DFT results

At the r2SCAN level, Y2Au6In (I4/mmm) shows a root-mean-square Fermi velocity of 7.95 10⁵ m/s, a plasma frequency along a of 5.79 eV, a plasma frequency along b of 5.79 eV and a plasma frequency along c of 3.54 eV.
At the r2SCAN+U level, Cu2O(SeO3) (P21/c) shows a volume of 13 Å³/atom.
At the Boltzmann equation in r2SCAN level, BiMnPtO5 (Pbam) (temperature: 300) (remark: without scattering by spins) shows a mean lattice thermal conductivity at 300 K by the Boltzmann equation in r2SCAN of 3.88 W/(m K), a lattice thermal conductivity in its worst direction at 300 K by the Boltzmann equation in r2SCAN of 3.15 W/(m K) and a ratio of the best direction's lattice thermal conductivity to the worst's at 300 K by the Boltzmann equation in r2SCAN of 1.48.
According to Boltzmann equation in PET-MAD, on a structure that the potential relaxed and DFT didn't, YOF (P21/c) (temperature: 300) has a share of the lattice thermal conductivity that is tunnelling between modes at 300 K by the Boltzmann equation in a learned potential of 5.00 %, a share of the heat-carrying phonons' scattering that is by four-phonon collisions at 300 K by the Boltzmann equation in a learned potential of 7.0 %, a free path beyond which half of the heat is carried at 300 K by the Boltzmann equation in a learned potential of 15.9 nm, a lattice thermal conductivity along a at 300 K by the Boltzmann equation in a learned potential of 5.89 W/(m K), a lattice thermal conductivity along b at 300 K by the Boltzmann equation in a learned potential of 7.61 W/(m K) and a lattice thermal conductivity along c at 300 K by the Boltzmann equation in a learned potential of 10.00 W/(m K).
At the r2SCAN, intrinsic part, bands filled at 300 K level, GeIr3Te2 (P-3m1) shows a spin Hall conductivity in r2SCAN of 332 ħ/e S/cm and a spin Hall conductivity in r2SCAN with the spin along its own flow of 104 ħ/e S/cm.
At the r2SCAN level, Ba2AgScO4 (P4/mmm) shows a volume of 18 Å³/atom.
According to r2SCAN, Ba2Te7O16 (P1) has a volume of 18 Å³/atom.
At the r2SCAN+rVV10 level, K2Mg3Te4 (P1) shows an energy of formation of -1.1 eV/atom.
According to Boltzmann equation in the hybrid HSE06, ZnMn2TaON3 (Cm) (temperature: 300) (remark: without scattering by spins) has a mean lattice thermal conductivity in HSE06 at 300 K of 12.4 W/(m K), a lattice thermal conductivity in its worst direction at 300 K by the Boltzmann equation in HSE06 of 10.15 W/(m K) and a ratio of the best direction's lattice thermal conductivity to the worst's at 300 K by the Boltzmann equation in HSE06 of 1.51.
At the r2SCAN level, CuAlTe2 (I-42d) shows an energy above competing phases of -35 meV/atom.
According to r2SCAN, Pd6ZrO8 (Fm-3m) has a volume of 14 Å³/atom.
According to r2SCANh, Nb2V4O9 (P-3c1) has an energy of formation of -2.8 eV/atom.
At the r2SCAN+rVV10 level, Ge2SbO6 (P-31m) shows a volume of 11 Å³/atom.
At the HSE06+D3 level, LaCu2AlTe4 (I-42m) shows an energy of formation of -0.7 eV/atom.
According to r2SCAN, LaSi3O2 (P-3m1) has a bulk modulus of 109 GPa.
At the r2SCAN+U, of the electrons alone, at long wavelengths level, Na3Li2Cu3Ti4O12 (C2/m) shows a birefringence of 0.239 and a refractive index of 2.211.